DFT results

We ran r2SCAN+rVV10 on trigonal RbTlSe (space group P3m1) and found that its Rb 4p PDOS per atom integrated over occupied states is 6.0, its rubidium 4p band centre (filled states only, valence band top at zero) is -11.17 eV, its Tl 6s PDOS per atom integrated over occupied states is 1.8, its thallium 6s band centre (filled states only, valence band top at zero) is -4.84 eV, its Tl 6p PDOS per atom integrated over occupied states is 1.4 and its Se 4p PDOS per atom integrated over occupied states is 4.8. We ran r2SCAN on trigonal Eu2H3I (space group P-3m1) and found that its I 5p PDOS per atom integrated over occupied states is 5.2 and its iodine 5p band centre (filled states only, valence band top at zero) is -5.43 eV. When rhombohedral Zr3Ru4Sn (space group R-3m) is calculated with r2SCAN, the Sn 5p PDOS per atom integrated over occupied states is 2.8 and the tin 5p band centre (filled states only, valence band top at zero) is -4.13 eV. When cubic Sc6In2CO (space group Fm-3m) is calculated with r2SCAN, the C 2p PDOS per atom integrated over occupied states is 3.5, the barycentre of the filled part of the C 2p band referenced to the Fermi energy is -3.14 eV, the O 2p PDOS per atom integrated over occupied states is 5.0 and the barycentre of the filled part of the O 2p band referenced to the Fermi energy is -6.77 eV. When tetragonal Y4MgGa3 (space group P4/mmm) is calculated with r2SCAN, the Y 4d PDOS per atom integrated over occupied states is 2.2, the barycentre of the filled part of the Y 4d band referenced to the Fermi energy is -1.87 eV, the Ga 4s PDOS per atom integrated over occupied states is 1.2, the barycentre of the filled part of the Ga 4s band referenced to the Fermi energy is -6.41 eV, the Ga 4p PDOS per atom integrated over occupied states is 2.4 and the barycentre of the filled part of the Ga 4p band referenced to the Fermi energy is -2.04 eV. We ran r2SCAN on Ba2Pd12As7 (space group P-3) and found that its As 4p PDOS per atom integrated over occupied states is 3.7 and its barycentre of the filled part of the As 4p band referenced to the Fermi energy is -4.03 eV. We ran r2SCAN+rVV10 on triclinic C22H22Cl2CuN2O8S2 (space group P-1) and found that its C 2p PDOS per atom integrated over occupied states is 2.9, its carbon 2p band centre (filled states only, valence band top at zero) is -5.15 eV, its O 2p PDOS per atom integrated over occupied states is 4.7, its oxygen 2p band centre (filled states only, valence band top at zero) is -3.67 eV, its S 3p PDOS per atom integrated over occupied states is 3.9 and its sulfur 3p band centre (filled states only, valence band top at zero) is -3.52 eV. When LaNi2Ga2 (space group I4/mmm) is calculated with r2SCAN, the La 5d PDOS per atom integrated over occupied states is 2.1, the barycentre of the filled part of the La 5d band referenced to the Fermi energy is -2.53 eV, the La 4f PDOS per atom integrated over occupied states is 0.2, the barycentre of the filled part of the La 4f band referenced to the Fermi energy is -1.75 eV, the Ni 3d PDOS per atom integrated over occupied states is 8.9 and the barycentre of the filled part of the Ni 3d band referenced to the Fermi energy is -1.90 eV. When hexagonal NbNiCu (space group P6/mmm) is calculated with r2SCAN, the Nb 4d PDOS per atom integrated over occupied states is 4.5, the barycentre of the filled part of the Nb 4d band referenced to the Fermi energy is -2.39 eV, the Ni 3d PDOS per atom integrated over occupied states is 8.8, the barycentre of the filled part of the Ni 3d band referenced to the Fermi energy is -1.67 eV, the Cu 3d PDOS per atom integrated over occupied states is 9.7 and the barycentre of the filled part of the Cu 3d band referenced to the Fermi energy is -3.26 eV. We ran r2SCAN+rVV10 on C13H16N4O2 (space group P-1) and found that its N 2p PDOS per atom integrated over occupied states is 3.9 and its nitrogen 2p band centre (filled states only, valence band top at zero) is -4.83 eV. We ran r2SCAN+U on tetragonal Rb4CuHg3F12 (space group I4/mmm) and found that its Rb 4p PDOS per atom integrated over occupied states is 6.0, its rubidium 4p band centre (filled states only, valence band top at zero) is -9.23 eV, its Cu 3d PDOS per atom integrated over occupied states is 9.1, its copper 3d band centre (filled states only, valence band top at zero) is -3.18 eV, its Hg 5d PDOS per atom integrated over occupied states is 9.9 and its mercury 5d band centre (filled states only, valence band top at zero) is -4.84 eV. When orthorhombic Ru5CuAl6 (space group Immm) is calculated with r2SCAN, the Ru 4d PDOS per atom integrated over occupied states is 7.7, the barycentre of the filled part of the Ru 4d band referenced to the Fermi energy is -2.12 eV, the Cu 3d PDOS per atom integrated over occupied states is 9.7, the barycentre of the filled part of the Cu 3d band referenced to the Fermi energy is -3.44 eV, the Al 3p PDOS per atom integrated over occupied states is 2.0 and the barycentre of the filled part of the Al 3p band referenced to the Fermi energy is -3.82 eV.